DFT results

Calculations on the (010) AlGaSc₃N₅ surface (Imm2) (6.6-Å-thick slab) with r²SCAN+D3(BJ)-ATM yield an ionization energy of 4.16 eV.